DFT results

Q: What does mBJ give for Hf<sub>Y</sub> (site 1 of 2) in Y<sub>2</sub>GaAlO<sub>6</sub> (R3, #146) (sublattice concentration 1/8)?
A: The net spin magnetization integrated over the cell is 1 μB and the highest spin magnetic moment among all atomic sites is 0.370 μB.